{"compound": "hydroxylated (101) face of α-cristobalite SiO2 with 4.9 OH nm⁻² present as single silanols", "system": "band of the Si-O stretch of OH bonded to Si (mixed with the motion of the slab's own bonds; 2 modes per cell) at the reacting site before the step O-HfI3* + H2S → O-HfI2(SH)* + HI (earlier: HfI4 binds at O-H and loses I as HI), slab model with a cell area of 1.6 nm²", "method": "PBEsol", "remark": "such values missed their lab check in r2SCAN+rVV10", "intensity-weighted band center in the harmonic approximation [cm⁻¹]": 957}
{"compound": "amorphous In-Ga-Zn oxide (In:Ga:Zn = 4:2:3)", "system": "O atom (bonded to 2 In and 2 Zn; 3.22 Å from the defect) at interstitial H (charge +1; as a hydroxyl; nearest metals In at 2.6 Å, In at 2.7 Å, In at 2.8 Å, In at 2.9 Å and Ga at 3.1 Å)", "method": "r²SCAN", "remark": "such values missed their lab check; a learned potential made the glass", "electric quadrupole coupling constant C_Q of the O-17 nucleus [MHz]": 1.66, "quadrupolar asymmetry parameter ηQ": 0.22}